Computed values

crystal & space group & method & remark & In₃GaN₄–Al₃GaN₄ mixing energy (Pm endmembers as reference) [meV/atom] \\
\hline
AlIn2GaN4 & Cm & DFT-LDA & doubtful: it includes the strain energy of another functional's geometry & 42.90 \\